DFT results

trigonal Al6PAs2Sb3 [#156], +2.25% biaxial strain in the (0001) plane, other dimensions held | PET-OMat-S (machine-learned potential) | lowest zone-center optical phonon frequency (negative if imaginary): 37.44 cm^-1
trigonal In3GaSe3S [#156], -4.5% biaxial strain in the (0001) plane, other dimensions held | LDA | energy difference ΔE with respect to the unstrained lattice: 38.29 meV atom⁻¹ | direction-averaged in-plane stress σip (positive for tension): -5.696 GPa